First-principles data

tetragonal MgCdZn2S4 [I-42m] (temperature: 500) was studied in r2SCAN, where its lattice thermal conductivity along c at 500 K by the Boltzmann equation in r2SCAN equals 5.54 W/(m K).